DFT results

OH-terminated amorphous HfO2 (6.7 OH nm⁻²), reaction O-H* + Mo(NtBu)2(NMe2)2 → O-Mo(NtBu)2(NMe2)* + HNMe2 (Mo(NtBu)2(NMe2)2 = bis(tert-butylimido)bis(dimethylamido)molybdenum), slab cell with a surface area of 2.39 nm²; optB88-vdW//r2SCAN+rVV10 (remark: not checked against measurements; one patch of a glass that a learned potential made); adsorbed-product state energy with respect to the isolated reactants -2.38 eV; ΔE_r for non-interacting reactants going to non-interacting products -1.40 eV; energy cost of desorbing the volatile by-product 0.98 eV
TiN(111), with a full layer of O in the places of the next N, and H on one O in three, carrying the product of O-H* + CoCp(CO)2 → O-Co(CO)2* + CpH, reaction Co(CO)2* + H2 → Co(CO)(H2)* + CO, surface cell area 0.93 nm², p = 10 Pa; transition-state theory on rev-vdW-DF2//r2SCAN+rVV10 (remark: not checked against measurements; includes a rearrangement of the surface; the precursor's own reaction is doubtful); base-10 logarithm of the per-site net rate in s⁻¹ at 150 °C, assuming no competing reactions -8.2; base-10 logarithm of the per-site net rate in s⁻¹ at 250 °C, assuming no competing reactions -6.1; base-10 logarithm of the per-site net rate in s⁻¹ at 350 °C, assuming no competing reactions -4.7; base-10 logarithm of the per-site net rate in s⁻¹ at 450 °C, assuming no competing reactions -3.6
bare ruthenium(0001), dimethylbis(methylcyclopentadienyl)hafnium adsorbed on a full inhibitor layer of (dimethylamino)trimethylsilane (bound by SiMe3(NMe2) → SiC5H14N* + ½ H2; 1.9 per nm²), slab cell with a surface area of 1.57 nm²; transition-state theory on r2SCAN+rVV10 (remark: not checked against measurements; with estimated vibrations); Arrhenius parameter E_a of molecular desorption at 250 °C 0.64 eV; log10 of the frequency factor for molecular desorption in s⁻¹ at 250 °C 18.4; common logarithm of k_des in s⁻¹ for the molecularly adsorbed species leaving intact at 150 °C 10.8; common logarithm of k_des in s⁻¹ for the molecularly adsorbed species leaving intact at 250 °C 12.2
bare copper(111), reaction Ru(C6H6)(chd) → C12H13Ru* + H* (by C-H scission; Ru(C6H6)(chd) = (benzene)(1,3-cyclohexadiene)ruthenium) at a full inhibitor layer of aniline (bound by aniline → C6H6N* + ½ H2; 5.4 per nm²), less one molecule per cell,, slab cell with a surface area of 1.48 nm²; r2SCAN+rVV10 (remark: an unconfirmed saddle); partial charge of the reacting Cu atom at the transition state from Bader analysis 0.33 e; partial charge of the reacting C atom at the transition state from Bader analysis -0.23 e; partial charge of the reacting H atom at the transition state from Bader analysis -0.08 e
OH-terminated amorphous SiO2 (4.1 OH nm⁻²), reaction [C7H17NO2Si]H* + Ru(EtCp)2 → [C7H17NO2Si]Ru(EtCp)* + EtCpH (Ru(EtCp)2 = bis(ethylcyclopentadienyl)ruthenium) at a full inhibitor layer of (3-aminopropyl)triethoxysilane (bound by APTES + H* → SiC7H18NO2* + C2H6O; 1.4 per nm²), surface cell area 1.45 nm², p = 10 Pa; transition-state theory on optB88-vdW//r2SCAN+rVV10 (remark: not checked against measurements; an unconfirmed saddle; one patch of a glass that a learned potential made; the separated products may be too high; the slab has a lower form; with estimated vibrations); base-10 logarithm of the per-site net rate in s⁻¹ at 150 °C, assuming no competing reactions -21.4; base-10 logarithm of the per-site net rate in s⁻¹ at 250 °C, assuming no competing reactions -16.7; base-10 logarithm of the per-site net rate in s⁻¹ at 350 °C, assuming no competing reactions -14.3
bare tungsten(110), reaction C4H12NSi* → CH3* + C3H9NSi* at a full inhibitor layer of bis(dimethylamino)dimethylsilane (bound by SiMe2(NMe2)2 → SiC4H12N* + C2H6N*; 1.3 per nm²), slab cell with a surface area of 1.48 nm²; transition-state theory on optB88-vdW//r2SCAN+rVV10 (remark: r2SCAN+rVV10 missed its lab check on layers' densities and losses; faster ways of decomposing weren't searched; the product can fall back, so it assumes a further step that takes 1 s; the products may lie far above their lowest places; with estimated vibrations); base-10 logarithm of the per-site net rate in s⁻¹ at 150 °C, assuming no competing reactions -5.7; base-10 logarithm of the per-site net rate in s⁻¹ at 250 °C, assuming no competing reactions -4.7; base-10 logarithm of the per-site net rate in s⁻¹ at 350 °C, assuming no competing reactions -4.1; base-10 logarithm of the per-site net rate in s⁻¹ at 450 °C, assuming no competing reactions -3.6